{"formula": "Hf2ZrIrN", "sg": "Cmcm", "case": "Sn-for-Ir substitution, 1 in 6", "xc": "GGA-PBEsol", "density of states within about 0.4 eV of the Fermi level [states/eV per atom]": 0.575}
{"formula": "Ir2RhCo4Ni", "sg": "P4/mmm", "xc": "GGA-PBEsol", "density of states within about 0.4 eV of the Fermi level [states/eV per atom]": 1.563, "spin polarisation near the Fermi level [%]": -6.15, "largest spin moment on one atom [μB]": 0.970}
{"formula": "HfMoCN", "sg": "P31m", "xc": "BEEF-vdW", "density of states within about 0.4 eV of the Fermi level [states/eV per atom]": 0.438}
{"formula": "TiMo3Ga2C2", "sg": "P3m1", "xc": "r2SCAN+SOC", "density of states within about 0.4 eV of the Fermi level [states/eV per atom]": 0.465}
{"formula": "KNa2Pb2Cl8", "sg": "P-1", "xc": "r²SCAN", "density of states within about 0.4 eV of the Fermi level [states/eV per atom]": 0.280, "energy of mixing from K3Pb2Cl8 and Na3Pb2Cl8 in the P-1 structure [meV/atom]": 19.05}
{"formula": "MgLaPdSi2", "sg": "I-4m2", "case": "As-for-Si substitution, 1 in 10", "xc": "BEEF-vdW", "density of states within about 0.4 eV of the Fermi level [states/eV per atom]": 0.277}
{"formula": "Mn3Fe2Ge3", "sg": "P6_3/mcm", "xc": "rMS-RPBEl", "density of states within about 0.4 eV of the Fermi level [states/eV per atom]": 0.523, "spin polarisation near the Fermi level [%]": -37.38, "largest spin moment on one atom [μB]": 3.223}
{"formula": "Ti2MoNi9", "sg": "P4/mmm", "case": "neutral Ni vacancy (site 1 of 4), 48-atom cell", "xc": "GGA-PBEsol", "density of states within about 0.4 eV of the Fermi level [states/eV per atom]": 0.993}
{"formula": "TaW3S7Te", "sg": "P3m1", "case": "I-for-S substitution (site 4 of 7), 1 in 28", "xc": "HSE06+D3(BJ)", "density of states within about 0.4 eV of the Fermi level [states/eV per atom]": 0.207}
{"formula": "Ti2NbCN2", "sg": "I4/mmm", "case": "neutral C vacancy, 30-atom cell", "xc": "r2SCAN+rVV10", "density of states within about 0.4 eV of the Fermi level [states/eV per atom]": 0.392}
{"formula": "rock-salt CrN", "sg": "Fm-3m", "case": "F substituting for N, 1 in 16", "xc": "HISS", "remark": "not the ground state", "density of states within about 0.4 eV of the Fermi level [states/eV per atom]": 0.110, "spin polarisation near the Fermi level [%]": 36.98, "net spin moment of the cell [μB]": 49.07, "largest spin moment on one atom [μB]": 2.783}
{"formula": "PdAl5", "sg": "I4/mcm", "case": "Sn-for-Al substitution (9-fold site), 1 in 40", "xc": "r2SCAN+SOC", "density of states within about 0.4 eV of the Fermi level [states/eV per atom]": 0.241}
{"formula": "Ca3Ir4Si4", "sg": "I-42m", "case": "Ag-for-Ir substitution, 1 in 12", "xc": "TM", "density of states within about 0.4 eV of the Fermi level [states/eV per atom]": 0.329}
{"formula": "PtPd3Bi8", "sg": "R-3", "case": "neutral Bi-on-Pd antisite, 24-atom cell", "xc": "HSE", "density of states within about 0.4 eV of the Fermi level [states/eV per atom]": 0.415}
{"formula": "CaCoCuGe2", "sg": "I-4m2", "case": "neutral Ge-on-Co antisite, 25-atom cell", "xc": "GGA-PBEsol", "density of states within about 0.4 eV of the Fermi level [states/eV per atom]": 0.567, "spin polarisation near the Fermi level [%]": -8.75, "largest spin moment on one atom [μB]": 0.342}
{"formula": "FeIr3", "sg": "Pm-3m", "case": "In-for-Ir substitution, 1 in 24", "xc": "r2SCAN+rVV10", "density of states within about 0.4 eV of the Fermi level [states/eV per atom]": 0.845, "spin polarisation near the Fermi level [%]": 20.33, "largest spin moment on one atom [μB]": 3.299}